DFT results

[r2SCAN] Fe4GaN5 (I-4): ρ_calc = 5.41 g/cc, cohesive energy = 4.75 eV/atom
[PBE] AuLuO2 (P6_3/mmc): ρ_calc = 10.43 g/cc, signed distance to the hull of all other phases (positive above) = 40 meV per atom, cohesive energy = 5.56 eV/atom
[r2SCAN] MgCoNiGa (F-43m), no spin: ρ_calc = 7.16 g/cc, cohesive energy = 3.63 eV/atom, electronic density of states at the Fermi level N(E_F) = 0.54 per eV per atom
[r2SCAN] As4Rh4Sr3 (R3): ρ_calc = 5.90 g/cc, signed distance to the hull of all other phases (positive above) = 188 meV per atom, cohesive energy = 4.27 eV/atom, electronic density of states at the Fermi level N(E_F) = 0.62 per eV per atom
[r2SCAN] TlBiOF2 (P4/nmm): ρ_calc = 8.03 g/cc, cohesive energy = 3.67 eV/atom
[r2SCAN] Cs4Cr3Br2Cl10 (Cm): ρ_calc = 3.62 g/cc, signed distance to the hull of all other phases (positive above) = 31 meV per atom, cohesive energy = 3.33 eV/atom
[r²SCAN+U] iron oxyhydroxide (I4_1md): ρ_calc = 3.70 g/cc, signed distance to the hull of all other phases (positive above) = 104 meV per atom [measured: FeO(OH) (goethite, Pnma): density = 4.4 g/cm³ (specific gravity)]
[r²SCAN+U+rVV10] VCl2·2H2O (C2/m): ρ_calc = 2.39 g/cc, signed distance to the hull of all other phases (positive above) = -25 meV per atom
[r²SCAN+rVV10] Al4BiSe5 (Pmm2): ρ_calc = 4.51 g/cc, cohesive energy = 3.91 eV/atom
[PBE] Cr3NaO6 (C2/c): ρ_calc = 3.83 g/cc, signed distance to the hull of all other phases (positive above) = 59 meV per atom, cohesive energy = 5.12 eV/atom
[r2SCAN] CdPd5Se (P4/mmm): ρ_calc = 10.47 g/cc, signed distance to the hull of all other phases (positive above) = -31 meV per atom, cohesive energy = 3.76 eV/atom, electronic density of states at the Fermi level N(E_F) = 0.34 per eV per atom
[r2SCAN] GaMnO6Ru (P4_2nm): ρ_calc = 5.98 g/cc, signed distance to the hull of all other phases (positive above) = 8 meV per atom, cohesive energy = 4.91 eV/atom
[r²SCAN+U] NiMo2O7 (R-3): ρ_calc = 3.35 g/cc, signed distance to the hull of all other phases (positive above) = 23 meV per atom
[r2SCAN] FeTi2N3 (P-3m1): ρ_calc = 5.63 g/cc, cohesive energy = 6.04 eV/atom, electronic density of states at the Fermi level N(E_F) = 0.46 per eV per atom
[HSE06] BiNa2Pt (F-43m): ρ_calc = 8.99 g/cc
[r²SCAN+D4] BrI3Nb (C2/m): ρ_calc = 5.12 g/cc, signed distance to the hull of all other phases (positive above) = 4 meV per atom